1. NiCo2Hf3Si3 in P3m1, trigonal: BEEF-vdW DOS within ~0.2 eV of E_F 0.298 states/eV per atom
2. W4Te7S in Pm: HSE06+D3(BJ) calculated energy band gap 0.0 eV
3. GaMoO4 in I4_1md, tetragonal, neutral Mo-on-Ga antisite defect, 36-atom supercell: r2SCAN net magnetic moment of the simulation cell (spin only) 9 Bohr magnetons, largest local magnetic moment (spin contribution) 1.186 Bohr magnetons
4. cubic BiRb3 in Fm-3m, cubic: PBEsol+D3(BJ) (remark: doubtful: the gap is so narrow that the bands may be crossed or inverted) calculated E_g (direct) 0.142 eV
5. MoCs2F6 in P-3m1, trigonal, neutral interstitial H atom, 27-atom supercell, referenced to the pure elements: vdW-DF2 (remark: doubtful: it includes the strain energy of another functional's geometry) formation enthalpy 1.1 eV
6. LaSc2In3 in P4/mmm, Ti substituting for Sc, 1 in 8: PET-OMat-S (machine-learned potential) substitution energy E_sub 0.9 eV
7. Ta3B2 in P4/mbm, tetragonal, (101) surface plane, film thickness 5.8 Å: HSE06 DOS within ~0.2 eV of E_F 0.361 states/eV per atom
8. PbCa2Br6 in P-31m, trigonal, (10-11) surface plane, film thickness 9.0 Å: MVS CBM depth below vacuum 2.9 eV